Calculated properties

At the optB88-vdW//rev-vdW-DF2 level, the reaction Rh(C2H4)2(acac)* → Rh(C2H4)2* + acac* on Rh(211) precovered with 1.7 acac per nm² (1.78 nm² cell, acac: acetylacetonate) (remark: the same calculation in rev-vdW-DF2 missed its lab check on clean surfaces' barriers; a lower path may have been missed; any barrier to entering the layer is left out; DFT didn't follow the whole path) shows an energy of the transition state relative to the gas-phase reactant of -0.95 eV.
At the r²SCAN+rVV10//rev-vdW-DF2 level, SiH3N(CH3)2* → N(CH3)2* + SiH3* on C54-TiSi2(111) (Si-terminated) with 8.8 Br/nm² preadsorbed (supercell area of 1.36 nm²) (remark: the same calculation in rev-vdW-DF2 missed its lab check on clean surfaces' barriers; the layer has a lower arrangement that the search missed; the surface itself rearranges; the layer rearranges into a higher form than its reference, and a lower one may exist; the search may have missed a lower arrangement of the layer; may include a further rebuilding of the surface; the layer is metastable; only an estimate, as no saddle converged) shows an energy of the transition state relative to the gas-phase reactant of 1.66 eV.
According to RPBE//rev-vdW-DF2, the reaction MoOCl4* → MoCl4* + O* on Mo(110) precovered with 10.7 CO per nm² (1.12 nm² cell) (remark: the layer rearranges into a higher form than its reference, and a lower one may exist; any barrier to entering the layer is left out; only an estimate, as no saddle converged) has an energy of the transition state relative to the gas-phase reactant of 2.65 eV.
According to RPBE//rev-vdW-DF2, the elementary step CH3CH(CH3)OH* → CH3CH(CH2)OH* + H* on CO-covered Ir(111) with 7.8 preadsorbed CO per nm² (supercell area of 1.03 nm²) (remark: the layer rearranges into a higher form than its reference, and a lower one may exist) has an energy of the transition state relative to the gas-phase reactant of 2.37 eV and an energy of the transition state less that on the clean surface, both relative to the gas of 1.43 eV.
According to RPBE//rev-vdW-DF2, the elementary step N2H4* → NH2NH* + H* on CH2CHCH2-covered Ru(0001) with 2.9 preadsorbed CH2CHCH2 per nm² (supercell area of 1.02 nm²) (remark: any barrier to entering the layer is left out) has an energy of the transition state relative to the gas-phase reactant of 0.79 eV.